According to r2SCAN+rVV10, one Ir atom on free-standing monolayer GaS with one S vacancy in the upper face (at the transition state for passing through) (remark: the highest hop lies on one face, not in the crossing) has an out-of-plane position relative to the sheet center plane of -3.63 angstrom, a Bader charge on the Ir atom of 0.07 e, a Hirshfeld spin moment of Ir of 0.78 μB, a total spin moment of the cell of 1 μB, a r_min(Ir–S) of 2.32 angstrom and a sheet deformation energy of 0.27 eV.

According to r2SCAN+rVV10, one Mo atom on suspended single-layer 1H-MoTe₂ with one O substituting for Te on the upper side (adsorbed from below) (remark: this method missed its lab check) has an out-of-plane position relative to the sheet center plane of -3.94 angstrom.

According to r2SCAN+rVV10, one Ni atom on substrate-free monolayer 1H-WSe₂ with one vacant W site (adsorbed from below) (remark: this method missed its lab check) has an out-of-plane position relative to the sheet center plane of -0.23 angstrom.

At the r2SCAN+rVV10 level, Fe adatom on a free-standing 1T-HfSe₂ monolayer containing a single top-layer Se vacancy (adsorbed from below) (remark: this method missed its lab check) shows an out-of-plane position relative to the sheet center plane of -1.43 angstrom.

At the rev-vdW-DF2 level, one tungsten atom on an unsupported 1H-phase NbS₂ monolayer with one sulfur vacancy on the upper side (landing site when arriving from above) (remark: the same calculation in r2SCAN+rVV10 missed its lab check) shows an out-of-plane position relative to the sheet center plane of 1.85 angstrom.

At the r2SCAN+rVV10 level, one Fe atom on free-standing monolayer GaSe with one Se vacancy in the upper face (where it lands from above) (remark: this method missed its lab check) shows an out-of-plane position relative to the sheet center plane of 2.56 angstrom.

According to r2SCAN+rVV10, Rh adatom on a free-standing 1T-SnS₂ monolayer containing a single top-layer S vacancy (at the energy maximum along the penetration reaction coordinate) has an out-of-plane position relative to the sheet center plane of 0.61 angstrom, a Bader charge on the Rh atom of -0.24 e, a Hirshfeld spin moment of Rh of 0.66 μB, a total spin moment of the cell of 1 μB, a r_min(Rh–Sn) of 2.48 angstrom and a sheet deformation energy of 0.87 eV.

According to r2SCAN+rVV10, Rh single atom + 21.8° 5/7 tilt GB (N-N bonds) in free-standing h-BN monolayer (adsorbed from below) (remark: this method missed its lab check) has an out-of-plane position relative to the sheet center plane of -1.98 angstrom.

According to r2SCAN+rVV10, single Sr atom on freestanding monolayer 1H-MoS₂ with one Mo and three adjacent S atoms removed from the upper face (adsorbed from below) (remark: this method missed its lab check) has an out-of-plane position relative to the sheet center plane of -2.86 angstrom.

At the r2SCAN+rVV10 level, one Ta atom on suspended single-layer 1H-WS₂ with one O substituting for S on the upper side (at the energy maximum along the penetration reaction coordinate) shows an out-of-plane position relative to the sheet center plane of -0.92 angstrom, a Bader charge on the Ta atom of 1.62 e, a Hirshfeld spin moment of Ta of 0.18 μB, a total spin moment of the cell of 1 μB, a r_min(Ta–O) of 2.04 angstrom and a r_min(Ta–S) of 2.31 angstrom.

According to r2SCAN+rVV10, single Ca atom on freestanding monolayer h-BN with one N vacancy (adsorbed from below) (remark: this method missed its lab check) has an out-of-plane position relative to the sheet center plane of -2.29 angstrom.

According to r2SCAN+rVV10, one Ag atom on free-standing monolayer 1T-HfSe2 with one Se vacancy in the upper face (where it lands from above) (remark: this method missed its lab check) has an out-of-plane position relative to the sheet center plane of 1.67 angstrom.

At the r2SCAN+rVV10 level, Ni adatom on a free-standing 1T-HfSe₂ monolayer containing a single top-layer Se vacancy (at the energy maximum along the penetration reaction coordinate) shows an out-of-plane position relative to the sheet center plane of 0.51 angstrom, a Bader charge on the Ni atom of -0.42 e, a r_min(Ni–Hf) of 2.52 angstrom and a sheet deformation energy of 0.24 eV.

At the r2SCAN+rVV10 level, one V atom on free-standing monolayer 1H-MoS2 with one S vacancy in the upper face (where it lands from below) (remark: this method missed its lab check) shows an out-of-plane position relative to the sheet center plane of -2.92 angstrom.

According to rev-vdW-DF2, one Ni atom on free-standing monolayer 1H-TaS2 with O in place of one S of the upper face (where it lands from below) (remark: the same calculation in r2SCAN+rVV10 missed its lab check) has an out-of-plane position relative to the sheet center plane of -1.78 angstrom.

At the r2SCAN+rVV10 level, one Cr atom on substrate-free monolayer 1H-WSe₂ with one vacant W site (adsorbed from below) (remark: this method missed its lab check) shows an out-of-plane position relative to the sheet center plane of 0.00 angstrom.

According to r2SCAN+rVV10, one Al atom on suspended single-layer 1H-WS₂ with one O substituting for S on the upper side (landing site when arriving from above) (remark: this method missed its lab check) has an out-of-plane position relative to the sheet center plane of 2.88 angstrom.

At the r2SCAN+rVV10 level, an W adatom on monolayer 1H-MoS₂ (free-standing, one S vacancy in the upper face) under 4% biaxial tension (adsorbed from below) (remark: this method missed its lab check) shows an out-of-plane position relative to the sheet center plane of -1.12 angstrom.

According to r2SCAN+rVV10, one gold atom on an unsupported 1H-phase MoS₂ monolayer with one sulfur vacancy on the upper side (at the energy maximum along the penetration reaction coordinate) has an out-of-plane position relative to the sheet center plane of -0.10 angstrom, a Bader charge on the Au atom of -0.34 e, a Hirshfeld spin moment of Au of 0.04 μB, a total spin moment of the cell of 1 μB, a r_min(Au–S) of 2.41 angstrom and a r_min(Au–Mo) of 2.46 angstrom.

According to r2SCAN+rVV10, one Ag atom on a free-standing GaS monolayer missing one S atom from its upper face (adsorbed from below) (remark: this method missed its lab check) has an out-of-plane position relative to the sheet center plane of -3.95 angstrom.

At the r2SCAN+rVV10 level, one Ag atom on suspended single-layer 1H-WS₂ with one O substituting for S on the upper side (at the energy maximum along the penetration reaction coordinate) shows an out-of-plane position relative to the sheet center plane of -0.08 angstrom, a Bader charge on the Ag atom of 0.22 e, a Hirshfeld spin moment of Ag of 0.06 μB, a total spin moment of the cell of 1 μB, a r_min(Ag–O) of 2.13 angstrom and a r_min(Ag–W) of 2.40 angstrom.

At the r2SCAN+rVV10 level, Ru adatom on a free-standing 1T-SnS₂ monolayer containing a single top-layer S vacancy (at the site of strongest binding) shows an out-of-plane position relative to the sheet center plane of -0.08 angstrom, a Bader charge on the Ru atom of 0.53 e, a Hirshfeld spin moment of Ru of 0.00 μB, a total spin moment of the cell of 0 μB, a r_min(Ru–S) of 2.30 angstrom and a r_min(Ru–Sn) of 2.69 angstrom.

According to r2SCAN+rVV10, one Zn atom on a free-standing GaS monolayer missing one S atom from its upper face (at the energy maximum along the penetration reaction coordinate) has an out-of-plane position relative to the sheet center plane of -3.71 angstrom, a Bader charge on the Zn atom of 0.79 e, a Hirshfeld spin moment of Zn of 0.19 μB, a total spin moment of the cell of 0 μB, a r_min(Zn–S) of 2.32 angstrom and a r_min(Zn–Ga) of 2.67 angstrom.

At the rev-vdW-DF2 level, one Re atom on free-standing monolayer 1H-TaS2 with one S vacancy in the upper face (where it lands from above) (remark: the same calculation in r2SCAN+rVV10 missed its lab check) shows an out-of-plane position relative to the sheet center plane of 1.71 angstrom.